According to LDA on rescaled PBEsol geometries, the B step (close-packed, with a triangular microfacet) on the (111) surface of Ni [Fm-3m] (unreconstructed, one layer high) (remark: not checked against measurements; fitted to a few narrow terraces) has a step interaction parameter A (E<sub>int</sub>/L = A/w² for step length L and terrace width w) of 127 meV Å. According to B3LYP-D4/C-PCM, the first intermediate in the aqueous cleavage of the Sc-O bond of Sc(OH)2(H2O)-OSi(OH)3 (a cluster model of a silicate of Sc) by H2O2 (keeping its O-O bond) (3 further explicit waters, etchant at 1 mol/L, a path on which the metal first binds the new group; at this point: with the bond whole and a new group other than water on the metal) has a r(Sc–O_leaving) of 2.039 angstrom. At the optB88-vdW//rev-vdW-DF2 level, CF<sub>2</sub>C(O)CHC(CF<sub>3</sub>)O* dissociating to CF<sub>3</sub>C(O)CHC(CF)O* + F* on Al/Cu-terminated θ-CuAl<sub>2</sub>(101) (remark: the same calculation in rev-vdW-DF2 missed its lab check; the saddle has no imaginary mode on a rigid slab) shows an E<sub>TS</sub> − E<sub>IS</sub>, with the adsorbed reactant as initial state of 0.21 eV. At the harmonic transition-state theory on r2SCAN+rVV10//rev-vdW-DF2 level, (CH3)2NNH2* dissociation into N(CH3)2* and NH2* on Ru(0001) with 2.0 preadsorbed CH2CHCHCH2 per nm² (cell cross-section 1.02 nm^2) (remark: the same calculation in rev-vdW-DF2 missed its lab check on clean surfaces' barriers; any barrier to entering the layer is left out; may be too fast, as any rise to the separated fragments isn't counted) shows a log10 of the unblocked reaction probability per gas-surface encounter at 300 °C (no blocking by the layer) of 0.0. According to RPBE on r2SCAN geometries, Au solute in zirconium carbide ZrC [Fm-3m] (rich limits set by the pure elements or spontaneous vacancies, ignoring other compounds) (remark: the same calculation in r2SCAN missed its lab check; this route is in doubt) has an equilibrium E<sub>a</sub> for Zr-vacancy-assisted diffusion from the ground-state site, Zr-rich of 11.34 eV and an equilibrium E<sub>a</sub> for Zr-vacancy-assisted diffusion from the ground-state site, C-rich of 8.71 eV. At the HSE06 level, gold replacing gallium (AuGa) in beta-Ga<sub>2</sub>O<sub>3</sub> [C2/m] (charge -1, spin 1/2, on the Ga site with 6 O at a mean 2.00 Å, about C1 symmetry, nucleus: O with 3 Ga at 1.85 to 2.08 Å and 1 Au at 2.17 Å, 2.17 Å from the atom with the most spin) shows a ¹⁷O hyperfine coupling (A<sub>xx</sub> + A<sub>yy</sub> + A<sub>zz</sub>)/3 of -62.8 MHz, an axial component of the ¹⁷O hyperfine tensor, (A∥ − A<sub>iso</sub>)/2 of -17.8 MHz, an e²qQ/h for ¹⁷O of -1.94 MHz, an asymmetry parameter of the electric-field-gradient (EFG) tensor of 0.51, a N↑ − N↓ in the atom's Voronoi cell of 0.104 electrons and a local s-channel spin population (PAW-sphere projection) of 0.008 electrons. At the PBEsol ΔSCF on r2SCAN+rVV10 geometries level, a surface Hf atom (bonded to 4 O and 2 H, and to Si of the adsorbate; 0.8 Å below the adsorbate-free surface's top heavy atom) beside intact adsorbed Si2H6 on bare m-HfO<sub>2</sub>(001) surface (coverage 0.95 per nm²) (remark: its lab check passed, but had no case like this; the surface is metastable, as it has a lower form; its calibration, in a metal, may not carry over; at best metastable, as a reacted form is lower; a bond of the surface opens; less sure for a transition metal in a compound) shows a binding energy E<sub>b</sub> of the hafnium 4f7/2 level with respect to the vacuum level of the surface without adsorbates (calibrated to one measured line) of 21.59 eV. According to PBE0-D3(BJ)/SMD//B3LYP-D4, H<sub>3</sub>O⁺ attack on Si(SiH<sub>3</sub>)<sub>3</sub>-SiH<sub>3</sub> (a molecular model of silicon) in water with hydrolysis of the Si–Si bond (3 further explicit waters, etchant at 1 mol/L, dissociative path) (remark: this method missed its lab check; probably too high, as the hydronium must stay beside the bond) has a Gibbs free energy of the reactant complex relative to the separated reactants at 25 °C of 31.9 kJ/mol, a Gibbs energy of the first transition state relative to the separated reactants (Si-Si breaks and 2 H transfers, 25 °C) of 208.3 kJ/mol, a Gibbs free energy of the intermediate (bond cleaved, nothing in its place) relative to the separated reactants at 25 °C of 187.2 kJ/mol, a ΔG‡ of TS2 (Si–O bond making with H transfer, 25 °C) measured from the separated reactants of 198.3 kJ/mol and a Gibbs free energy change from the separated reactants to the product complex at 25 °C of 24.2 kJ/mol. At the r2SCAN level, polar orthorhombic HfO<sub>2</sub> (space group Pca2_1) with 3.12% of the cations replaced by Ba and 6.25% by Ta (stress-free, one quasi-random Hf29Ta2BaO64 cell, lowest unconstrained path found for polarization reversal in 32 formula units) (remark: not checked against measurements) shows a ferroelectric switching barrier of 51.6 meV per formula unit. According to r2SCAN, a Ga atom (bonded to 4 O; 3.78 Å from the defect) at interstitial H (charge +1; as a hydroxyl; nearest metals Ga at 2.3 Å, Zn at 2.4 Å, Zn at 2.5 Å, Zn at 2.5 Å and Ga at 2.9 Å) in low-density amorphous structure of InGaZnO<sub>4</sub> at 5.53 grams per cubic centimetre (remark: such values missed their lab check; a learned potential made the glass) has a ⁷¹Ga quadrupolar coupling constant C_Q of 24.0 MHz and an EFG tensor asymmetry of 0.22. According to r2SCAN ΔSCF on r2SCAN+rVV10 geometries, a surface Si atom (bonded to O and 2 Si, and to I of the adsorbate; 0.8 Å below the adsorbate-free surface's top heavy atom) beside reacted HI (split into I (on Si) and H (on Si)) on Si(100)-(2×1), with one OH and one H on each dimer, and every OH on the same side of the row (coverage 0.85 per nm²) (remark: its lab check passed, but had no case like this; the surface is metastable, as it has a lower form; other products may be lower) has a binding energy E<sub>b</sub> of the silicon 2p3/2 level with respect to the vacuum level of the surface without adsorbates (calibrated to one measured line) of 105.28 eV, a silicon 2p3/2 core-electron binding energy shift (ΔCEBE) from the same level in the substrate of 1.71 eV, an initial-state contribution to the Si 2p3/2 core-level shift relative to the substrate peak of 1.27 eV and a relaxation contribution to the Si 2p3/2 chemical shift with respect to the substrate peak of 0.44 eV. According to r2SCAN on HSE06 geometries, the aluminum-fluorine pair (AlSi–FO) in sinoite (Si<sub>2</sub>N<sub>2</sub>O) (charge -1, spin 1/2, about C1 symmetry, nucleus: O with 2 Si at 1.62 to 1.63 Å, 3.9 Å from the atom with the most spin) (remark: this charge is never the stable one; in a test radical the isotropic part was over 25% off the all-electron value) has a ¹⁷O hyperfine coupling (A<sub>xx</sub> + A<sub>yy</sub> + A<sub>zz</sub>)/3 of -10.3 MHz and an axial component of the ¹⁷O hyperfine tensor, (A∥ − A<sub>iso</sub>)/2 of -0.68 MHz. According to ωB97M-V//r2SCAN+rVV10, the reaction Br* + H* → HBr(g) (recombinative desorption) at the two atoms of one dimer (C-Br and C-H) on diamond(001)-2×1 with the rest of the surface covered by H (1.01 nm² cell) (remark: not checked against measurements; the surface rearranged as it relaxed) has an energy of reaction to the separated products of 3.36 eV. According to r2SCAN, Sc on Ga's site next to interstitial N in wurtzite GaN [P63mc] (charge 0, C1 but nearly Cs symmetry, local vibrational mode: the highest of 3, mainly a stretch of N-N) has a harmonic wavenumber shift Δν for ¹⁵N-for-¹⁴N substitution at the defect's nitrogen atom of -25.4 cm-1 and a harmonic isotopic shift on substituting ¹⁵N for ¹⁴N at a site 1.34 Å from the defect's N of -17.2 cm-1. According to collision theory for hard spheres 5 Å across, the gas-phase ligand exchange WBr5 + Al(C2H5)3 → W(C2H5)Br4 + Al(C2H5)2Br (remark: not checked against measurements; no saddle was found, and the real rate may be far lower) has a base-10 logarithm of an upper limit to the limiting high-pressure rate constant k<sub>∞</sub> in cm³ molecule⁻¹ s⁻¹ at 100 °C of -9.6, a base-10 logarithm of an upper limit to the limiting high-pressure rate constant k<sub>∞</sub> in cm³ molecule⁻¹ s⁻¹ at 200 °C of -9.6, a base-10 logarithm of an upper limit to the limiting high-pressure rate constant k<sub>∞</sub> in cm³ molecule⁻¹ s⁻¹ at 300 °C of -9.6 and a base-10 logarithm of an upper limit to the limiting high-pressure rate constant k<sub>∞</sub> in cm³ molecule⁻¹ s⁻¹ at 400 °C of -9.5. At the G0W0@ωB97X-D3(BJ)//ωB97X-D3(BJ) level, gaseous SiI2 (name: diiodosilylene) shows an E<sub>B</sub> of occupied level 7 (numbered from the HOMO, degenerate levels grouped) of 15.6 eV. At the LDA level, wurtzite GaN with Li on 8.33% of the cation sites and Si on 16.7% of the cation sites (stress-free, one quasi-random Ga36Si8Li4N48 cell, uniform polarization reversal through the layered hexagonal structure) (remark: not checked against measurements) shows a ferroelectric switching barrier of 456.1 meV per formula unit, a reaction energy of polarization switching, E<sub>final</sub> − E<sub>initial</sub>, without dopant rearrangement of -1.3 meV per formula unit and a ferroelectric polarization P<sub>s</sub> along c, half of the total reversal 2P_s of 141.5 μC/cm². According to HSE06, O vacancy decorated with 2 F atoms near the amorphous SiO<sub>2</sub>/amorphous InGaZnO<sub>4</sub> interface (0.3 Å into the amorphous SiO2 from interface 1) (remark: one site in one model; involves a charge at which the stack's own anions bond to each other; this method missed its lab check) has a (+2/+1) charge transition level above the a-InGaZnO<sub>4</sub> VBM of 0.03 eV. According to r2SCAN, Ru at the Σ19 (331)[1-10] symmetric tilt grain boundary in fcc Cu (most stable site, one solute atom per 1.11 nm²) has a minimum Ru-Cu distance from the solute of 2.55 angstrom, a Bader charge of solute Ru of -0.23 e, a Hirshfeld-partitioned magnetic moment of solute Ru of 0.00 μ_B and a V<sub>Vor</sub>(Ru solute) of 12.4 Å³. At the HSE06 on r2SCAN+rVV10 geometries level, Hf<sub>0.75</sub>Zr<sub>0.25</sub>O<sub>2</sub>:Y (Pca2₁, 12.5% cation-site substitution, 3.12% of O sites vacant for charge balance) (stress-free, one quasi-random Hf21Zr7Y4O62 cell, uniform polarization reversal with the polar and spacer layers swapping roles) (remark: not checked against measurements) shows a ferroelectric switching barrier of 42.8 meV per formula unit. According to ωB97M-V/SMD//B3LYP-D4 with 12 explicit outer waters, [V(C<sub>4</sub>H<sub>4</sub>O<sub>6</sub>)(H<sub>2</sub>O)<sub>4</sub>]+ in water (octahedral, triplet, ligand bound by 1 alcohol O and 1 carboxyl O, protonated at alcohol O and carboxyl O; ligand, in any protonation state: L-tartrate) has a summed IAO partial charge of the outer waters of 0.38 e. According to HISS, an N vacancy near the interface of Si3N4 on GaN(1-100) (2.5 Å into the amorphous Si3N4 from interface 2, at a site bonded to 3 Si) (remark: one site in one model; a metastable level in HSE06; not converged with the cell's size; the same calculation in HSE06 missed its lab check) has a +3/+2 CTL relative to the GaN VBM of 2.01 eV. According to PBEsol, randomly placed Rh atoms on Ru sites in RuAl [Pm-3m] (6.1 per 100 lattice sites, or 12% of the Ru sites) has an atomic RMSD from ideal lattice sites of 0.01 angstrom and a largest principal strain against the equal-volume perfect lattice in any cell, good to 2 points of 0.1 %. At the PBEsol ΔSCF on r2SCAN+rVV10 geometries level, a surface O atom (bonded to H and Si, and to Ni of the adsorbate; 0.4 Å below the adsorbate-free surface's top heavy atom) beside the adsorbed product of the step O-H* + Ni(iPr-amd)2 → O-Ni(iPr-amd)* + HiPr-amd (iPr-amd = N,N'-diisopropylacetamidinato) on (101)-oriented α-cristobalite SiO<sub>2</sub> with a single-silanol surface concentration of 4.9 × 10¹⁴ cm⁻² (coverage 0.61 per nm²) (remark: its lab check passed, but had no case like this; the product may have lower forms) shows a binding energy E<sub>b</sub> of the oxygen 1s level with respect to the vacuum level of the surface without adsorbates (calibrated to one measured line) of 539.06 eV and an oxygen 1s core-electron binding energy shift (ΔCEBE) from the same level in the substrate of 1.11 eV.